Q: What does ωB97M-V/SMD//B3LYP-D4 give for Si(OSiH₃)(OH)₂–OSiH₃ + H2O (aqueous Si–O cleavage, SiO₂ cluster model) (6 additional explicit water molecules, pure water, associative mechanism) (remark: this method missed its lab check)?
A: The electronic energy of the product complex relative to the separated reactants is -42.4 kJ/mol.

Task: estimate the LAK ΔSCF on r2SCAN geometries result for a metal with a share of the trapped electrons at an O vacancy holding one H (charge -1; with two electrons trapped on metals) in InGaZnO₄ in the amorphous state (remark: not checked against measurements; a learned potential made the glass; some sites may ionize in a larger cell; some sites aren't minima in HSE06; some sites include a lasting rearrangement of the glass; most sites are probably less stable than at charge +1).
Answer: scatter (1σ) of the core-level Ga 2p binding-energy shift (over 36 sites where that is Ga) 0.28 eV

Q: What does rev-vdW-DF2 give for the elementary step Ni(CH₂CHCH₂)₂* → Ni(CH₂CHCH₂)(CH₂CHCH)* + H* on NiAl(110) (Al/Ni termination, CH₂CHCH₂ precoverage 2.1 nm⁻²) (slab cell with a surface area of 0.94 nm²) (remark: this method missed its lab check on clean surfaces' barriers; it binds differently on the clean surface)?
A: The energy of the transition state less that on the clean surface, both relative to the gas is 0.27 eV.

Q: What does HSE06 on r2SCAN geometries give for a Ga atom (bonded to 4 O; 2.55 Å from the defect) at interstitial H (charge +1; as a hydroxyl; nearest metals Ga at 2.3 Å, Ga at 2.5 Å, Ga at 2.6 Å, Ga at 2.7 Å and Ga at 2.9 Å) in a-InGaO (In:Ga = 1:5) (remark: such values missed their lab check; a learned potential made the glass)?
A: The quadrupole coupling C_Q of ⁷¹Ga is 8.5 MHz.

Q: What does DD-r2SCAN give for the Si_{Hf}-Va_{O} associate in monoclinic hafnium(IV) oxide (O site in a shell of 3 Hf, mean radius 2.08 Å, charge states +1 and 0 with net moments of 1 μB and 0 μB respectively, the 0 state being metastable) (remark: one charge is never the lowest (negative U); such barriers missed their lab check, and real ones can be far lower)?
A: The classical capture barrier from the configuration-coordinate curves (electron capture at charge +1) is 0.04 eV and the Marcus capture barrier (electron capture at charge +1) is 0.00 eV.

Q: What does PBEsol ΔSCF on r2SCAN+rVV10 geometries give for a C atom (bonded to H, 2 C and Ru; one of 4 alike) of intact adsorbed (2,4-dimethylpentadienyl)(ethylcyclopentadienyl)ruthenium on clean W(110) surface (θ = 0.88 nm⁻²) (remark: its lab check passed, but had no case like this; partly dissociated, with a bond stretched by over 18%; a charge-transfer final state, so the main line may lie higher)?
A: The core-level C 1s binding energy (from the Fermi level, calibrated to one measured line) is 284.58 eV.

Q: What does DFT (r2SCAN) give for the Auᵢ defect in cubic gallium monoarsenide (net spin moment: 1 μB for charge 0, 0 μB for charge -1, metastable defect configuration for charge -1) (remark: one charge is never the lowest (negative U); such values missed their lab check)?
A: The emission width at 0 K (hole capture at charge -1) is 0.12 eV.

Task: estimate the r2SCAN on an unrelaxed geometry taken from a crystal result for gaseous Cr(thd)2(bipy) (from the crystal with space group Pbcn, 4 formula units per primitive cell).
Answer: energy of the S = 2 state relative to the S = 1 state 27 kJ/mol and energy of the S = 0 state relative to the S = 1 state 165 kJ/mol

Task: estimate the ωB97M-V//ωB97X-D3(BJ) result for the gas-phase abstraction Cu(hfac)(vtms) + H → Cu(Si(CH2)(CH3)2(CHCH2))(hfac) + H2 (hfac: hexafluoroacetylacetonate, vtms: vinyltrimethylsilane, SiC5H12).
Answer: Eckart tunneling factor at the highest transition state (100 °C) 4.4, Eckart tunneling factor at the highest transition state (200 °C) 2.4, Eckart tunneling factor at the highest transition state (300 °C) 1.8 and Eckart tunneling factor at the highest transition state (400 °C) 1.6

Q: What does PBEsol ΔSCF on r2SCAN geometries give for a Zr atom (bonded to 8 O at 2.01 to 2.44 Å; bonded to the added O; 2.8 Å into the orthorhombic Hf0.5Zr0.5O2 from the electrode's outer plane that the polarization points away from) at interstitial O (1.5 Å into the orthorhombic Hf0.5Zr0.5O2 from the electrode's outer plane that the polarization points away from) in a stack of orthorhombic Hf0.5Zr0.5O2 between TiN(111) electrodes with 5.6 more O per nm² (remark: atoms' shifts narrowly missed their lab check; one small model of the interface; the oxide has a head-to-head domain wall; includes a wider rearrangement of the stack; atoms move off their sites; a final state screened by an electron from the metal, up to 1 eV under the poorly screened one; the oxide's binding energies are probably too high)?
A: The difference of the Zr 3d binding energy from that of gaseous ZrF4 (the solid's counted from the Fermi level, and the gas's from the vacuum level) is -9.11 eV.

Task: estimate the optB88-vdW on rev-vdW-DF2 geometries result for an ordered monolayer of the phosphonic acid C6H7O3P (R-PO(OH)2 → RPO3H* + H*, R = phenyl, H* on a surface anion) on pristine (100) face of MgO (molecular coverage 4.55 nm⁻², 2 per periodic cell) (remark: this kind of calculation missed its lab check; such changes were mostly too negative; protons moved, so the layer isn't quite the equation's product; the molecules pull a cation off the surface, and may etch it).
Answer: change in work function on coating (the step in the vacuum level, with no band bending) -0.83 eV

Q: What does DFT (r2SCAN) give for InAs (F-43m) with Pb on 6.25% of the In sites (1.1×10²¹ cm⁻³) (periodic array of neutral dopants, at the undoped r2SCAN+rVV10 lattice, no spin-orbit coupling) (remark: not checked against measurements; the doped cell's gap is inverted; its carriers are neither clearly free nor bound)?
A: The theoretical change in the band gap on doping (between the host-like band edges) is -0.202 eV.

Task: estimate the r2SCAN + T-matrix and Boltzmann transport result for Ta on C's site in 4H-SiC (P63mc) (4H polytype, quasi-cubic (k) C site, charge +3, Ta relaxed off the site, like an interstitial beside a vacancy, no free-carrier scattering, 1e20 defects/cm³, averaged over directions) (remark: this method missed its lab check on dopants that give free carriers; the defect's scattering is probably a little low).
Answer: reduction of the lattice thermal conductivity at 300 K 78 % and added thermal resistivity at 300 K 8.4 m K/kW

Task: estimate the ωB97M-V/C-PCM//B3LYP-D4 result for the aqueous cleavage of the Al-N bond of AlCl2(H2O)-NHAl(OH)2(H2O) (a cluster model of AlN) by H2O2 (keeping its O-O bond) (3 further explicit waters, etchant at 1 mol/L, a path on which the metal first binds the new group) (remark: this method missed its lab check; the change with temperature is unreliable; the metal has fewer neighbors than in many solids, so may react far more easily than its film; the metal may hold too few waters; ωB97M-V's barriers on metals are below measured ones; forms with a further bridge, which can be much lower, were left out).
Answer: log10 of the Eyring rate per bond in s⁻¹ (80 °C, 1 mol/L of etchant) 1.6

Q: What does ωB97M-V/SMD//B3LYP-D4 give for SiH(SiH₃)₂-H + HF (Si-H cleavage in water, Si cluster model) (2 additional explicit waters, etchant concentration 1 mol/L, direct mechanism with no adduct formation, alternative to the lowest-energy path located) (remark: this method missed its lab check)?
A: The Gibbs energy barrier at 25 °C (largest rise from the reactants or any minimum reached first) is 129.1 kJ/mol.

Q: What does DFT (r2SCAN) give for platinum interstitial in hydrogenated silicon nitride glass (SiN:H), 20 at.% hydrogen (q = 0, ensemble mean over amorphous models, lowest-energy site in each) (remark: this method missed its lab check; the glass is a bond-switching model)?
A: The distance from Pt to its nearest atom is 1.69 Å.

Q: What does DFT (r2SCAN) give for vacancy-assisted Li migration in cubic TiRu (Pm3̄m) (substituting for Ti, as a complex with a vacant Ti site)?
A: The Bader charge of Li (in the lowest state) is 0.84 e, the magnetic moment of Li (in the lowest state) is 0 μB, the relaxation volume (in the lowest state) is -9.5 Å³, the shortest Li-Ru distance (in the lowest state) is 2.68 Å and the shortest Li-Ti distance (in the lowest state) is 2.98 Å.

Task: estimate the rev-vdW-DF2 result for hexagonal moly disulfide (MoS₂) (P6₃/mmc) (2H phase, stretched in the [101̄0] direction, transverse and shear stresses relaxed).
Answer: true tensile stress (at 30% tensile strain) 25.0 GPa and true tensile stress (at 32.5% tensile strain) 23.9 GPa

Task: estimate the HSE06 on r2SCAN geometries result for an O atom (bonded to 1 In and 2 Ga at 1.82 to 2.08 Å) in a-InGaO (In:Ga = 1:2) (defect-free, melt-quenched sample 3) (remark: such values missed their lab check; a learned potential made the glass).
Answer: quadrupole coupling C_Q of ¹⁷O 4.56 MHz

Task: estimate the binary-encounter-Bethe (BEB) theory on G0W0 levels//ωB97X-D3(BJ) result for gaseous Si(SH)4 (name: tetrakis(sulfanyl)silane) (remark: this method missed its lab check).
Answer: peak total electron-impact ionization cross section 20.0 Å²

Task: estimate the PBEsol ΔSCF on r2SCAN+rVV10 geometries result for a W atom (in F5W; bonded to 5 F, and to As of the surface) of the adsorbed product of the step WF6 → WF5* + F* on bare, unpassivated (110) InAs (θ = 0.64 nm⁻²) (remark: its lab check passed, but had no case like this; its calibration, in a metal, may not carry over; the product may have lower forms; less sure, as electrons probably drifted into a level that the hole pulls down; less sure for a transition metal in a compound).
Answer: core-level W 4f7/2 binding energy (from the vacuum level of the adsorbate-free surface, calibrated to one measured line) 39.58 eV

Task: estimate the PBEsol on rescaled r2SCAN geometries result for (211) cleavage of cubic lithium fluoride (LiF) (Fm3̄m) (cleavage across an interplanar gap of 0.81 Å, exposing Li and F atoms on each side) (remark: not checked against measurements; the clean faces are a reconstruction, which may need heat to form).
Answer: relaxed work of separation (both faces together, in the 1×1 cell) 1.796 J/m²

Q: What does r2SCAN+rVV10 on rescaled r2SCAN geometries give for the Sᵢ defect in cubic tungsten mononitride (WN) (Pm3̄m) (S_N plus the kicked-out N atom, p_S₂ = 1 bar, competing compounds not considered) (remark: not checked against measurements; the lowest interstitial has a host atom off its site, which may take a high barrier to reach; in the undisturbed crystal it would dissolve less, bind to vacancies more strongly and perhaps move faster)?
A: The log10 of the solubility in S atoms per host atom (100 °C) is -32.7, the log10 of the solubility in S atoms per host atom (400 °C) is -20.2 and the log10 of the solubility in S atoms per host atom (800 °C) is -14.4.

Task: estimate the DD-r2SCAN result for the Bᵢ defect in diamond (carbon) (net spin moment: 0 μB for charge -1, 1 μB for charge -2, metastable defect configuration for charge -1) (remark: the same atoms are lower as another defect; such values missed their lab check).
Answer: vertical emission energy if radiative (electron capture at charge -1) 0.29 eV, vertical photoionization energy (electron release from charge -2) 0.86 eV, vertical emission energy if radiative (hole capture at charge -2) 4.73 eV and vertical photoionization energy (hole release from charge -1) 5.30 eV

Task: estimate the r2SCAN+rVV10 result for the band of the symmetric Mo-N stretch of N bonded to two C and two Mo (mixed with the motion of the slab's own bonds; one mode per cell) at the reacting site before the step NMe2* → NMe* + CH3* (earlier: NMe2 is adsorbed alone) on clean Mo(110) surface (1.1 nm² per periodic cell) (remark: such values missed their lab check in r2SCAN+rVV10).
Answer: harmonic wavenumber 317 cm-1 and harmonic wavenumber with D in place of H 293 cm-1

Task: estimate the harmonic transition-state theory on rev-vdW-DF2 result for Al(CH₃)₃Cl* → Al(CH₃)₂Cl* + CH₃* on D0₂₃ ZrAl₃(110) (Al-terminated) (remark: this method missed its lab check on barriers).
Answer: log10 of the forward rate constant in s⁻¹ (200 °C) 9.0, log10 of the forward rate constant in s⁻¹ (300 °C) 9.7, log10 of the forward rate constant in s⁻¹ (400 °C) 10.1 and log10 of the backward rate constant in s⁻¹ (300 °C, per site at unit coverages) 3.9

Task: estimate the ωB97M-V/C-PCM//B3LYP-D4 result for the aqueous cleavage of the Si-N bond of SiF3-N(SiH3)2 (a cluster model of silicon nitride) by HF (6 further explicit waters, etchant at 1 mol/L, associative path) (remark: this method missed its lab check).
Answer: Gibbs energy of the first intermediate relative to the separated reactants (adduct, 25 °C) -0.3 kJ/mol, Gibbs energy of the second transition state relative to the separated reactants (Si-O forms, 25 °C) 35.4 kJ/mol, Gibbs energy of the second intermediate relative to the separated reactants (adduct, 25 °C) 30.9 kJ/mol, Gibbs energy of the third transition state relative to the separated reactants (2 H transfers, 25 °C) 32.0 kJ/mol, Gibbs energy of the third intermediate relative to the separated reactants (adduct, 25 °C) -23.4 kJ/mol and Gibbs energy of the fourth transition state relative to the separated reactants (H transfer, 25 °C) -14.1 kJ/mol

Task: estimate the DFT (r2SCAN) result for an Ni atom inserted into amorphous Zr₂Al₂O₇ (q = +1, ensemble mean over amorphous models, lowest-energy site in each) (remark: a learned potential made the glass).
Answer: Bader charge of Ni 0.77 e and net spin moment 1 μB

Q: What does HSE06 on r2SCAN geometries give for an O atom (bonded to 3 Ga at 1.87 to 1.91 Å) (the higher in coupling of 2 such) in Ga₂O₃ in the amorphous state (defect-free, melt-quenched sample 7) (remark: such values missed their lab check; a learned potential made the glass)?
A: The quadrupole coupling C_Q of ¹⁷O is 7.16 MHz.

Task: estimate the ωB97M-V/C-PCM//B3LYP-D4 result for W-O bond breaking by OH⁻(aq) in WO₃ modeled as a WO₂(OH)-OWO₂OH cluster (1 M etchant, +4 explicit H2O, hydrolytic cleavage) (remark: this method missed its lab check; includes the metal's uptake of water; the metal may hold too few waters; forms with a further bridge, which can be much lower, were left out).
Answer: Gibbs energy of the transition state relative to the separated reactants (W-O breaks, 25 °C) -133.7 kJ/mol and Gibbs energy of the product complex relative to the separated reactants (25 °C) -137.0 kJ/mol

Q: What does r2SCAN+rVV10//rev-vdW-DF2 give for fluorine transfer from adsorbed SiFI₃ to the Si-terminated HfSi(210) surface (b < c < a setting) to form adsorbed SiI₃ (remark: not checked against measurements; an adsorbate has partly split)?
A: The reaction energy (each species adsorbed separately) is -0.54 eV.

Q: What does DFT (r2SCAN) give for Ir self-diffusion along the symmetric Σ5 [001] tilt boundary with (210) boundary plane in fcc Ir (remark: this method missed its lab check)?
A: The activation energy including any defect formation (along [001]) is 2.66 eV, the activation energy including any defect formation (along [1-20]) is 2.93 eV and the activation energy in the easiest direction minus the bulk's is -1.67 eV.